DFT results

Task: estimate the r2SCAN+rVV10 result for a F interstitial defect (F(i)) in ordered In0.125Ga0.875Sb (space group F-43m).
Answer: binding energy of an extra fluorine atom to the host lattice 2.45 eV, effective volume of one added fluorine atom 1.7 Å3 and net cell magnetic moment change ΔM for one added F atom 0.00 Bohr magnetons

Q: What does r2SCAN+rVV10 give for Ba3Sc2O6 (space group I4/mmm)?
A: The average volume per atom is 16.6 Å³ per atom.